Calculated properties

We ran r²SCAN on VPd₅Si (P4/mmm) and found that its crystallographic density Dx is 9.760 g cm⁻³, its avg. NN distance rNN is 2.527 angstrom, its a is 3.909 angstrom, its c is 6.804 angstrom and its mean V-site bond distance (CN = 12) is 2.764 angstrom.